Computed values

α-quartz SiO<sub>2</sub>(0001) with 9.7 OH per nm², all in geminal Si(OH)2 pairs, etch step (*O)2Si(OH)2 + HF(g) + H2O(g) → (*O)2SiF(OH) + H2O(g) + H2O(g) (HF replacing OH, with H2O as the proton's relay), 1.44 nm² cell | r2SCAN+rVV10 (remark: this method missed its lab check on barriers) | activation barrier (from the adsorbed state) 0.68 eV | transition-state energy (relative to the separated reactants) -0.40 eV | reverse barrier (from the adsorbed products) 0.91 eV | overall barrier (largest rise from any state to a later one, desorption included) 1.20 eV
hydrogen-terminated silicon (110) with one Si-H bond per top-layer atom, etch step (*Si)(*SiH)SiF2 + HF(g) + NH3(g) → (*Si)SiF3 + *SiH2 + NH3(g) (HF breaking the Si-Si chain bond, with NH3 as the proton's relay; once the site has reacted with 1 HF), 1.25 nm² cell | r2SCAN+rVV10 (remark: this method missed its lab check on barriers) | activation barrier (from an intermediate) 0.82 eV | transition-state energy (relative to the separated reactants) -0.21 eV | reverse barrier (from the adsorbed products) 0.92 eV | overall barrier (largest rise from any state to a later one, desorption included) 0.82 eV